CoMn2O5 (space group P-1) by r²SCAN+U -> ρ_calc 5.12 g/cm3, E_hull (compound itself excluded from the hull) 24 meV/atom
orthorhombic Ag2HfVO5 (space group Pna21) by r²SCAN+U -> ρ_calc 7.19 g/cm3, E_hull (compound itself excluded from the hull) 161 meV/atom
Ag2ZnPtS4 (space group P1) by r²SCAN+rVV10 -> ρ_calc 6.74 g/cm3, E_hull (compound itself excluded from the hull) 47 meV/atom, atomisation energy per atom 3.71 eV/atom, DOS(EF) 0.10 per eV per atom
Sr2CuNiCoFeN4 (space group I4/mmm) by DFT-r2SCAN -> ρ_calc 5.61 g/cm3, E_hull (compound itself excluded from the hull) 50 meV/atom, atomisation energy per atom 4.46 eV/atom, DOS(EF) 0.24 per eV per atom
Ti2VCN2 (space group I4/mmm) by DFT-r2SCAN -> ρ_calc 5.51 g/cm3, E_hull (compound itself excluded from the hull) 31 meV/atom, atomisation energy per atom 6.67 eV/atom, DOS(EF) 0.32 per eV per atom
monoclinic MgHfVN3 (space group P21/m) by DFT-r2SCAN -> ρ_calc 7.94 g/cm3, E_hull (compound itself excluded from the hull) 59 meV/atom, atomisation energy per atom 6.03 eV/atom, DOS(EF) 0.16 per eV per atom
tetragonal Cr3Th4N8 (space group I4/mmm) by DFT-PBEsol -> ρ_calc 10.49 g/cm3, E_hull (compound itself excluded from the hull) -7 meV/atom, DOS(EF) 0.39 per eV per atom
orthorhombic CaTiC (space group Cmcm) by DFT-r2SCAN -> ρ_calc 2.57 g/cm3, atomisation energy per atom 5.39 eV/atom
orthorhombic Y4Co19Ir (space group Imm2) by DFT-r2SCAN -> ρ_calc 8.22 g/cm3, E_hull (compound itself excluded from the hull) 52 meV/atom, atomisation energy per atom 4.83 eV/atom, DOS(EF) 0.79 per eV per atom
BaCr4O6 (space group P4/mmm) by DFT-r2SCAN -> ρ_calc 5.89 g/cm3, E_hull (compound itself excluded from the hull) 167 meV/atom, atomisation energy per atom 5.25 eV/atom, DOS(EF) 0.47 per eV per atom
trigonal NiPd3Cu2 (space group P-3m1) by DFT-r2SCAN -> ρ_calc 10.56 g/cm3, E_hull (compound itself excluded from the hull) 23 meV/atom, atomisation energy per atom 4.19 eV/atom, DOS(EF) 0.54 per eV per atom
wurtzite LaN by DFT-r2SCAN -> ρ_calc 5.79 g/cm3, atomisation energy per atom 5.86 eV/atom; vs experiment: LaN (Fm-3m): density = 6.813 g/cm³ (X-ray), cohesive energy = 1205 kJ/mol (heats of formation)
AlB2-type MgB2 by DFT-r2SCAN -> ρ_calc 2.66 g/cm3, atomisation energy per atom 4.88 eV/atom, DOS(EF) 0.217 per eV per atom; vs experiment: density = 2.57 g/cm³, cohesive energy = 323.3 kcal/mol (derived from the formation enthalpy)
ThFe2GeC (space group Cmcm) by DFT-PBEsol -> ρ_calc 10.06 g/cm3, DOS(EF) 0.60 per eV per atom
Hf2B (space group C2/m) by DFT-r2SCAN -> ρ_calc 12.58 g/cm3, E_hull (compound itself excluded from the hull) 22 meV/atom, atomisation energy per atom 6.82 eV/atom, DOS(EF) 0.42 per eV per atom
orthorhombic Co5Si3 (space group Cmmm) by DFT-r2SCAN -> ρ_calc 7.57 g/cm3, atomisation energy per atom 5.04 eV/atom, DOS(EF) 0.44 per eV per atom
Zn3ScN3 (space group P63/mcm) by DFT-r2SCAN -> ρ_calc 5.25 g/cm3, E_hull (compound itself excluded from the hull) 191 meV/atom, atomisation energy per atom 3.71 eV/atom
orthorhombic V4MnNiIrSn (space group Pmm2) by DFT-r2SCAN -> ρ_calc 9.18 g/cm3, E_hull (compound itself excluded from the hull) 155 meV/atom, atomisation energy per atom 4.85 eV/atom, DOS(EF) 0.78 per eV per atom
MnAlZrO5 (space group P21/c) by r²SCAN+U -> ρ_calc 5.18 g/cm3, E_hull (compound itself excluded from the hull) 81 meV/atom
KMnAs (space group P4/nmm) by r²SCAN+rVV10 -> ρ_calc 3.86 g/cm3, E_hull (compound itself excluded from the hull) -152 meV/atom, atomisation energy per atom 3.17 eV/atom
tetragonal Nb4MoAs4 (space group I4/m) by DFT-PBEsol -> ρ_calc 7.89 g/cm3, E_hull (compound itself excluded from the hull) 45 meV/atom, DOS(EF) 0.40 per eV per atom
monoclinic Ti5Mn8 (space group Cm) by DFT-r2SCAN -> ρ_calc 5.97 g/cm3, E_hull (compound itself excluded from the hull) 30 meV/atom, atomisation energy per atom 3.87 eV/atom, DOS(EF) 0.63 per eV per atom
Na2Mg3Pb2 (space group R-3m) by DFT-r2SCAN -> ρ_calc 4.73 g/cm3, E_hull (compound itself excluded from the hull) 42 meV/atom, atomisation energy per atom 2.03 eV/atom, DOS(EF) 0.29 per eV per atom
monoclinic Al4As2Se3 (space group Cc) by r²SCAN+rVV10 -> ρ_calc 3.81 g/cm3, E_hull (compound itself excluded from the hull) 5 meV/atom, atomisation energy per atom 4.06 eV/atom
triclinic AlMo2N5 (space group P-1) by DFT-r2SCAN -> ρ_calc 4.32 g/cm3, E_hull (compound itself excluded from the hull) 51 meV/atom, atomisation energy per atom 5.54 eV/atom
orthorhombic ZnIn2GeN4 (space group Pmn21) by DFT-r2SCAN -> ρ_calc 6.58 g/cm3, E_hull (compound itself excluded from the hull) 22 meV/atom, atomisation energy per atom 3.86 eV/atom
KGaTe2 (space group I4/mcm) by DFT-r2SCAN -> ρ_calc 4.63 g/cm3, E_hull (compound itself excluded from the hull) -41 meV/atom, atomisation energy per atom 2.90 eV/atom
triclinic Re3HSe4 (space group P-1) by r²SCAN+rVV10 -> ρ_calc 8.99 g/cm3, E_hull (compound itself excluded from the hull) -12 meV/atom, atomisation energy per atom 5.00 eV/atom
orthorhombic PrNiGe3 (space group Cmmm) by DFT-r2SCAN -> ρ_calc 7.32 g/cm3, E_hull (compound itself excluded from the hull) 5 meV/atom, DOS(EF) 0.27 per eV per atom
rutile GeO2 (space group P42/mnm) by DFT-r2SCAN -> ρ_calc 6.22 g/cm3, E_hull (compound itself excluded from the hull) -472 meV/atom, atomisation energy per atom 5.00 eV/atom; vs experiment: density = 6.239 g/cm³ (tetragonal, 298 K), cohesive energy = 4.9919 eV per atom (tetragonal, 0 K)
monoclinic ordered Sn0.25Ge0.25Si0.5 (space group P2/m) by DFT-r2SCAN -> ρ_calc 4.22 g/cm3, E_hull (compound itself excluded from the hull) 61 meV/atom, atomisation energy per atom 4.06 eV/atom, DOS(EF) 0.06 per eV per atom
MgZnSnSb2Te (space group P3m1) by r²SCAN+rVV10 -> ρ_calc 5.02 g/cm3, E_hull (compound itself excluded from the hull) 62 meV/atom, atomisation energy per atom 2.85 eV/atom, DOS(EF) 0.05 per eV per atom